Within PBEsol, CaGa3Al (I4mm) is found to have a (ρλ)_c of 53.57 10⁻¹⁶ Ω m². Within r²SCAN, Sc2YAl2N5 (R3m) is found to have a directionally averaged hole effective mass (harmonic mean) of 0.429 m₀. Ag2SnH6 (P-3m1) was studied in OFR2, where its E_f equals 0.45 eV/atom. Within LDA, Mo3As (Pm-3n) is found to have an E_f of -0.07 eV/atom. Within B3LYP+SOC, LuTaS4 (C2/c) is found to have a computed direct band gap of 2.007 eV. Within r²SCAN, MgRh3In2 (P-3m1) is found to have a unit-cell parameter a of 4.481 Å, a unit-cell edge length c of 5.474 Å, a theoretical density of 9.813 g/cm^3 and a mean nearest-neighbor separation of 2.717 Å. Within rev-vdW-DF2, Y4RuCu3 (P4/mmm) is found to have a cell volume per atom of 20.3 Å³ per atom. ZnHg3W2O8 (P1) was studied in PBEsol, where its polycrystalline longitudinal sound velocity equals 2.969 km s⁻¹, its transverse wave speed cT in a polycrystalline solid equals 1.555 km s⁻¹ and its Debye temperature derived from elastic moduli equals 207.4 K.